Simulation summary

tetragonal B5H9 (I4mm, tetragonal) by hybrid DFT (HSE06) => calculated band gap 6.70 eV
monoclinic CuS4SrTa (P21/m, monoclinic) by hybrid DFT (HSE06) => calculated band gap 2.95 eV
monoclinic F7PuZr (P21, monoclinic) by hybrid DFT (HSE06) => calculated band gap 3.62 eV
orthorhombic FInO (Pbcm, orthorhombic) by hybrid DFT (HSE06) => calculated band gap 2.76 eV
hexagonal GaIn2La6 (P-62m, hexagonal) by DFT (r2SCAN) => calculated band gap 0.00 eV
VS4Br (C2/c) by hybrid DFT (HSE06) => calculated band gap 0.50 eV
MgPdZn11 (C2/m) by DFT (r2SCAN) => calculated band gap 0.00 eV
Y8C3O2 (C2/m) by DFT (r2SCAN) => calculated band gap 0.00 eV
orthorhombic CsCuSe3Zr (Cmcm, orthorhombic) by hybrid DFT (HSE06) => calculated band gap 1.00 eV
tetragonal Cu2LaO4Sb2Te2 (I4/mmm, tetragonal) by r²SCAN+rVV10 => calculated band gap 0.00 eV
orthorhombic AlP3Si (Pnma, orthorhombic) by GW (G0W0@r²SCAN) => calculated band gap 1.00 eV
Co2GeF8 (P-1) by hybrid DFT (HSE06) => calculated band gap 4.98 eV
NaTi8O13 (P1) by hybrid DFT (HSE06) => calculated band gap 1.60 eV
rhombohedral Cs3InS8U3 (R-3m, rhombohedral) by hybrid DFT (HSE06) => calculated band gap 0.00 eV
tetragonal AlF6FeLi (P42nm, tetragonal) by r²SCAN+U => calculated band gap 3.63 eV
trigonal AgBr9Mn2Tl3 (P-3m1, trigonal) by hybrid DFT (HSE06) => calculated band gap 0.00 eV
Fr3GaF6 (Fm-3m) by hybrid DFT (HSE06) => calculated band gap 7.30 eV
(C12H10O4N2)Cl2 (C2) by hybrid DFT (HSE06) => calculated band gap 3.71 eV
orthorhombic Nb2O11Te3 (P21212, orthorhombic) by hybrid DFT (HSE06) => calculated band gap 3.88 eV
monoclinic Li2PaSe4Ti (P2/m, monoclinic) by hybrid DFT (HSE06) => calculated band gap 0.41 eV
monoclinic C11H18F3NO3 (P21/m, monoclinic) by r²SCAN+rVV10 => calculated band gap 4.15 eV
rhombohedral GeLa8S3Se4 (R-3m, rhombohedral) by hybrid DFT (HSE06) => calculated band gap 0.00 eV
RhAsTe (Pca21) by hybrid DFT (HSE06) => calculated band gap 0.92 eV
trigonal Br6CaRbTm (P-31c, trigonal) by r²SCAN+rVV10 (remark: 4f levels left out) => calculated band gap 5.28 eV